InP(110) (clean surface), Hf atom (in C6H18HfN3; bonded to 3 N, and to P of the surface) of the adsorbed product of the step Hf(NMe2)4 → Hf(NMe2)3* + NMe2*, adsorbate coverage of 0.68 per nm²
functional: r2SCAN+rVV10
remark: the product may have lower forms
length of the shortest hafnium–nitrogen bond: 1.99 Å
longest Hf–N bond: 2.18 Å
Hf(adsorbate)-P(surface) bond distance: 2.60 Å
height along the surface normal, measured from the adsorbate-free slab's topmost heavy atom: 1.7 Å

surface-hydroxylated m-HfO2(-111) (2.3 OH_t and 2.3 OH_br per nm²), Hf atom (in C9H17HfN2O3; bonded to 2 N and 3 C, and to 2 O of the surface) of the adsorbed product of the step O-Hf(C5H5)(NMe2)2* + O3 → O-Hf(NMe2)2(C5H5O3)* (earlier: HfCp(NMe2)3 binds at O-H and loses NMe2 as HNMe2), adsorbate coverage of 0.76 per nm²
functional: r2SCAN+rVV10
remark: the product may have lower forms
length of the shortest hafnium–nitrogen bond: 2.20 Å
longest Hf–N bond: 2.24 Å
length of the shortest hafnium–carbon bond: 2.43 Å
longest Hf–C bond: 2.66 Å
d_min(Hf_ads–O_surf): 1.90 Å
longest Hf–O bond length to the surface: 2.16 Å